Simulation summary

[PBEsol] InAs, Sn_As, defect charge +1, spin magnetic moment 2 μ_B (remark: rough, as its electronic state depends on the k-points; the host's gap nearly or wholly closes in this functional): on-site spring constant k_min of tin in the most compliant direction = 6.9 eV/Å², on-site force constant of Sn along the intermediate principal axis = 6.9 eV/Å², largest eigenvalue of the on-site force-constant matrix of Sn = 8.8 eV/Å²